According to DFT-LDA, a free-standing 2D crystal of trigonal V<sub>2</sub>CS<sub>2</sub> (#164) (number of layers: 3) has a cleavage energy of 0.28 J m-2. At the rVV10 level, a free-standing 2D crystal of tetragonal Ta<sub>2</sub>S (#129) (number of layers: 2) shows a cleavage energy of 0.71 J m-2.